First-principles data

Experiment gives undoped CdAs2 (I4122) a band gap of 1.0 eV (298 K). At the DD-RSH-CAM level, a Ni_Cd center in CdAs₂ (I4₁22) (site fraction 1/8) shows a calculated widest gap near the Fermi level of 0.840 eV and a calculated gap between filled and empty levels of 0.840 eV.
According to HSE12s, the (010) surface of LaCo₂Zn₅ (Immm) (3.6 Å thin film) has a work function of 3.63 eV.
According to WC, the (110) surface of MoAs₂ (C2/m) (6.1 Å thin film) has a work function of 4.84 eV.
At the HSE06 hybrid DFT level, a neutral Ti_Te center in a sheet of ordered Zr₀.₅Ti₀.₅SeTe (36-atom supercell) (remark: doubtful) shows a calculated widest gap near the Fermi level of 0.263 eV.
According to r2SCAN meta-GGA, the (10-10) surface of Sr₃PdSn₃Bi₂ (P-62m) (21.2 Å thin film) has a density of states within about 0.2 eV of the Fermi level of 0.375 states/eV per atom.
At the r2SCAN meta-GGA level, a neutral Ir_Ni center in YScIrNi (F-43m) (32-atom supercell) shows a density of states within about 0.4 eV of the Fermi level of 0.521 states/eV per atom.
According to SevenNet-0+D3(BJ) (machine-learned potential), the (010) surface of InAl₂B₂As₅ (Cm) (5.6 Å thin film) has a surface energy of 0.70 J/m2.
At the r2SCAN meta-GGA level, a neutral v_As center (site 3 of 4) in a sheet of SiAs₂ (48-atom supercell) shows a calculated widest gap near the Fermi level of 0.662 eV and a calculated gap between filled and empty levels of 0.305 eV.
According to r2SCAN meta-GGA, a neutral v_O center (next to 1 Mo) in Sr₄MoAlO₈ (Cmmm) (28-atom host supercell, chemical potentials taken from the elemental phases) has a defect formation energy of 5.79 eV.
According to r2SCAN meta-GGA, a neutral Sb_Al center (site 2 of 6) in Al₆P₃As₂Sb (Cm) (72-atom host supercell, chemical potentials taken from the elemental phases) has a defect formation energy of 2.93 eV.
At the AM05 level, a neutral P vacancy (next to 4 In) in In4GaP2Sb3 (P1) (30-atom cell, from the pure elements) (remark: doubtful: it includes the strain energy of another functional's geometry) shows a defect formation energy of 2.18 eV.
According to SevenNet-l3i5 (machine-learned potential), AgZnPSO3 (P1) has a bulk modulus of 46 GPa.
At the r²SCAN+rVV10 level, a Co_In center in pyrochlore In₂Si₂O₇ (site fraction 1/8) shows a substitution energy of 2.33 eV.
According to DFT (PBEsol), AcCuOS (P4/nmm) has a calculated band gap of 1.54 eV.
At the HSEsol level, Zr₂PtSi₂Ge (Pmn2₁) shows a density of states within about 0.4 eV of the Fermi level of 0.276 states/eV per atom.
According to HSE06 hybrid DFT, Ca3Ag2Ge4 (C2/m) (remark: doubtful: it includes the strain energy of another functional's geometry) has an energy of formation of -0.43 eV/atom.
At the MACE-MPA-0 (machine-learned potential) level, Hf₄MoPd (P4/mmm) shows an energy of formation of -0.24 eV/atom.
According to DD-r²SCANH, BaHOI (Pnma) has a calculated widest gap near the Fermi level of 6.532 eV and a calculated gap between filled and empty levels of 6.532 eV.
According to HSE06 hybrid DFT, Ir₄Rh₆Ni₃Pt (P1) has a calculated band gap of 0.00 eV.
At the GAM level, an Ag_Au center in MgScPtAu (F-43m) (site fraction 1/16) (remark: doubtful: it includes the strain energy of another functional's geometry) shows a substitution energy of 0.65 eV.
At the r²SCAN+D3(BJ) level, TaW₂S₆ (Cm) shows a density of states within about 0.2 eV of the Fermi level of 0.286 states/eV per atom.
At the HSE06 hybrid DFT level, TiNiSnS₃ (P2₁/m) (remark: doubtful: it includes the strain energy of another functional's geometry) shows an energy of formation of -0.85 eV/atom.
At the r²SCAN+rVV10 level, PtNi₂Ag₃O₆ (C2/m) shows a net moment of 0.25 μB/atom.
According to r²SCAN+D3(BJ)-ATM, a Zn_Ga center in Au₉Ga₂Bi (P6/mmm) (site fraction 1/6) has a density of states within about 0.4 eV of the Fermi level of 0.278 states/eV per atom.